Simulation summary

Calculations on rock-salt MgS (Fm-3m) with PBEsol yield an electron effective mass of 0.34 m_e.
With LDA, we obtain for CsCuF4 (P4/mmm, tetragonal) a volume of 14.7 Å³/atom.
Calculations on WMo2TiSe8 (P3m1, trigonal) with HSE06+D3(BJ) yield a density of states within about 0.4 eV of the Fermi level of 0.084 states/eV per atom.
Calculations on NiPd5Si3 (I-4m2, tetragonal) (ε_[100] = -0.5%, uniaxial) with r²SCAN yield a density of states within about 0.2 eV of the Fermi level of 0.464 states/eV per atom, an energy relative to the unstrained cell of 0.238 meV/atom and a uniaxial stress, positive in tension of -0.839 GPa.
Calculations on Ni4Cu3 (I4/mmm, tetragonal) (+1.5% biaxial strain parallel to (001), zero out-of-plane strain) with PBEsol yield a magnetic moment of 0.25 μB/atom.
With SCAN, we obtain for C14H8Fe2N6O4S4 (P-1, triclinic) (pressurized to 4 GPa) a largest spin moment on one atom of 2.656 μB.
Calculations on Ga2Zr6SO (Fm-3m) with r²SCAN yield a density of states within about 0.2 eV of the Fermi level of 0.632 states/eV per atom.
Calculations on Ti7Ga2O6 (C2/m, monoclinic) with HSE06 (remark: doubtful: it includes the strain energy of another functional's geometry) yield a formation energy of -2.25 eV/atom.
With PET-MAD-S 1.6 (machine-learned potential), we obtain for Sc2TlSe (R3m, rhombohedral) an elastic constant C44 of 44.69 GPa, a Poisson's ratio (Hill average) of 0.281, a longitudinal speed of sound in a polycrystal of 4.192 km/s, a transverse speed of sound in a polycrystal of 2.312 km/s and an elastic Debye temperature of 271.1 K.
Calculations on BaAu2 (P6/mmm, hexagonal) with PET-OMAD-S (machine-learned potential) yield a formation energy of -0.64 eV/atom.
Calculations on Ag2ZnGeSe4 (Pmn21, orthorhombic) with HSE06 yield a volume of 25.1 Å³/atom.
Calculations on Tl2PbBr4 (C2/m, monoclinic) (ε_[100] = -1.2%, uniaxial) with PBEsol yield a volume of 34.6 Å³/atom.